First-principles data

[rVV10] YPSe₄ (space group P1̄) (remark: without LO-TO splitting): highest optical phonon frequency at Γ = 430 cm⁻¹
[PET-MAD-S 1.6 (machine-learned potential)] NaF₃ (space group R3̄m) (remark: without LO-TO splitting): highest optical phonon frequency at Γ = 475 cm⁻¹
[GGA-PBEsol] MgGeN₂ (magnesium germanium nitride) (space group R3̄m), (101̄0)-plane biaxial strain: +1.5% (remark: without LO-TO splitting): highest optical phonon frequency at Γ = 652 cm⁻¹
[r²SCAN] InGa₄BP₆ (space group P3m1) (remark: without LO-TO splitting): highest optical phonon frequency at Γ = 724 cm⁻¹
[EAM (force field)] WPdNi₂ (space group I4̄m2) (remark: without LO-TO splitting): highest optical phonon frequency at Γ = 254 cm⁻¹
[GGA-PBEsol] BiCuO₄ (space group Cmmm), (001)-plane biaxial strain: -1% (remark: without LO-TO splitting): highest optical phonon frequency at Γ = 607 cm⁻¹
[HSE] SrAg₂Te₂ (space group P3̄m1) (remark: without LO-TO splitting): highest optical phonon frequency at Γ = 126 cm⁻¹
[r2SCAN+D3(BJ)-ATM] thortveitite (Sc2Si2O7) (space group C2/m), -1.5% biaxial strain in the (100) plane (remark: without LO-TO splitting): highest optical phonon frequency at Γ = 1165 cm⁻¹
[HSE] open-framework silicon (Si24), (010)-plane biaxial strain: +1% (remark: without LO-TO splitting): highest optical phonon frequency at Γ = 536 cm⁻¹; vs experiment: unstrained Si (Fd-3m): highest zone-centre phonon 520 cm⁻¹ (Raman scattering)
[GGA-PBEsol] YPt₂Zn₃ (space group Imm2) (remark: without LO-TO splitting): highest optical phonon frequency at Γ = 290 cm⁻¹
[BLYP] BaSrAgBi (space group F4̄3m), pressurized to 2 GPa (remark: without LO-TO splitting): highest optical phonon frequency at Γ = 95 cm⁻¹
[HSE] MgHg2ZnS4 (space group I-42m) (remark: without LO-TO splitting): highest optical phonon frequency at Γ = 331 cm⁻¹
[MACE-MPA-0 (machine-learned potential)] SrAs₃ (strontium triarsenide) (space group C2/m) (remark: without LO-TO splitting): highest optical phonon frequency at Γ = 197 cm⁻¹
[r²SCAN] Fr₂TlGaCl₆ (space group Fm3̄m) (remark: without LO-TO splitting): highest optical phonon frequency at Γ = 286 cm⁻¹
[GGA-PBEsol] In₃Al₂N₃P₂ (space group R3m), lattice parameters set to Ga₃Al₂N₃P₂ values (remark: without LO-TO splitting): highest optical phonon frequency at Γ = 824 cm⁻¹
[EAM (force field)] AgCu5 (space group P4/mmm) (remark: without LO-TO splitting): highest optical phonon frequency at Γ = 253 cm⁻¹
[GGA-PBEsol] CdZnS2 (space group P-4m2), -0.8% uniaxial strain along [001] (remark: without LO-TO splitting): highest optical phonon frequency at Γ = 306 cm⁻¹
[GGA-PBEsol] TiPt₄Al (space group Cmmm), (001)-plane biaxial strain: +2% (remark: without LO-TO splitting): highest optical phonon frequency at Γ = 363 cm⁻¹
[rVV10] Pb₂SnBr₆ (space group R3̄m), pressurized to 1 GPa (remark: without LO-TO splitting): highest optical phonon frequency at Γ = 159 cm⁻¹
[Stillinger-Weber (force field)] Cd₃ZnS₃Te (space group Pm) (remark: without LO-TO splitting): highest optical phonon frequency at Γ = 427 cm⁻¹
[GGA-PBEsol] BaMgAsBr (space group P4/nmm), (110)-plane biaxial strain: +2% (remark: without LO-TO splitting): highest optical phonon frequency at Γ = 262 cm⁻¹
[Stillinger-Weber (force field)] Zn₆SeTe₅ (space group P3m1) (remark: without LO-TO splitting): highest optical phonon frequency at Γ = 304 cm⁻¹
[PET-MAD-S 1.6 (machine-learned potential)] VGe (space group P2₁3) (remark: without LO-TO splitting): highest optical phonon frequency at Γ = 343 cm⁻¹
[HSE] NaZn2AlTe4 (space group I-42m) (remark: without LO-TO splitting): highest optical phonon frequency at Γ = 316 cm⁻¹